{"formula": "Y6PAs5", "sg": "C2/m, no. 12", "case": "neutral point defect v_{As} (site 1 of 3), 36-atom host supercell, chemical potentials taken from the elemental phases", "xc": "r²SCAN+D3(BJ)-ATM", "defect formation enthalpy ΔHf [eV]": 3.80}
{"formula": "Mg14MnBi", "sg": "P-6m2, no. 187", "case": "neutral point defect Mn_{Mg} (next to 10 Mg and 2 Mn), 32-atom host supercell, chemical potentials taken from the elemental phases", "xc": "MACE-MPA-0 (machine-learned potential)", "defect formation enthalpy ΔHf [eV]": 0.82}
{"formula": "W3Rh5", "sg": "Amm2, no. 38", "case": "neutral point defect Rh_{W} (site 3 of 3), supercell of 32 atoms, under rhodium-rich conditions", "xc": "MACE-MPA-0 (machine-learned potential)", "defect formation enthalpy ΔHf [eV]": -0.34}
{"formula": "Sr3NiAg", "sg": "P-1, no. 2", "case": "neutral point defect B_{i}, 30-atom host supercell, chemical potentials taken from the elemental phases", "xc": "vdW-DF2", "remark": "doubtful: it includes the strain energy of another functional's geometry", "defect formation enthalpy ΔHf [eV]": -0.25}
{"formula": "LiSr2RuO6", "sg": "Fm-3m, no. 225", "case": "neutral point defect v_{Li}, 40-atom host supercell, chemical potentials taken from the elemental phases", "xc": "DFT-LDA", "remark": "doubtful: it includes the strain energy of another functional's geometry", "defect formation enthalpy ΔHf [eV]": 5.15}
{"formula": "Cs2MoBr6", "sg": "Fm-3m", "case": "neutral He interstitial, 36-atom cell, from the pure elements", "xc": "r²SCAN+D3(BJ)-ATM", "remark": "doubtful: it includes the strain energy of another functional's geometry", "defect formation enthalpy ΔHf [eV]": 0.16}
{"formula": "Na2LaTlI6", "sg": "R3, no. 146", "case": "neutral point defect v_{I} (site 2 of 2), 30-atom host supercell, chemical potentials taken from the elemental phases", "xc": "HSE06 hybrid DFT", "remark": "doubtful: it includes the strain energy of another functional's geometry", "defect formation enthalpy ΔHf [eV]": 3.22}
{"formula": "TaWCN", "sg": "P-6m2, no. 187", "case": "neutral point defect v_{Ta}, 32-atom host supercell, chemical potentials taken from the elemental phases", "xc": "r2SCAN meta-GGA", "defect formation enthalpy ΔHf [eV]": 3.85}
{"formula": "Ru5Rh4Pt", "sg": "Pm, no. 6", "case": "neutral point defect O_{i}, 40-atom host supercell, chemical potentials taken from the elemental phases", "xc": "GGA-PBEsol", "defect formation enthalpy ΔHf [eV]": 1.77}
{"formula": "SrAu10Zn2", "sg": "P-1", "case": "neutral Au vacancy (site 3 of 6), 26-atom cell, from the pure elements", "xc": "PET-OMat-S (machine-learned potential)", "defect formation enthalpy ΔHf [eV]": 0.59}
{"formula": "TlCr5S8", "sg": "C2/m", "case": "neutral S vacancy (site 2 of 4), 28-atom cell, from the pure elements", "xc": "HSE06 hybrid DFT", "remark": "not the ground state; doubtful: it includes the strain energy of another functional's geometry", "defect formation enthalpy ΔHf [eV]": 3.35}
{"formula": "CaLaPdCu", "sg": "F-43m, no. 216", "case": "neutral point defect v_{Ca}, 32-atom host supercell, chemical potentials taken from the elemental phases", "xc": "HSE06 hybrid DFT", "remark": "doubtful: it includes the strain energy of another functional's geometry", "defect formation enthalpy ΔHf [eV]": 1.78}
{"formula": "La8Ir3Te4Se", "sg": "R-3m, no. 166", "case": "neutral point defect La_{i}, 32-atom host supercell, chemical potentials taken from the elemental phases", "xc": "GGA-PBEsol", "defect formation enthalpy ΔHf [eV]": 2.54}
{"formula": "Rb4SSe", "sg": "P4/mmm, no. 123", "case": "neutral point defect S_{Se}, 48-atom host supercell, chemical potentials taken from the elemental phases", "xc": "r2SCAN meta-GGA", "defect formation enthalpy ΔHf [eV]": 0.10}
{"formula": "LiBaBi", "sg": "P4/nmm, no. 129", "case": "neutral point defect v_{Li}, 24-atom host supercell, chemical potentials taken from the elemental phases", "xc": "HSE06 hybrid DFT", "defect formation enthalpy ΔHf [eV]": 1.57}
{"formula": "Pd9AuSn2", "sg": "P4/mmm, no. 123", "case": "neutral point defect Sn_{Pd} (site 1 of 4), 24-atom host supercell, chemical potentials taken from the elemental phases", "xc": "r²SCAN+D3(BJ)-ATM", "defect formation enthalpy ΔHf [eV]": -1.58}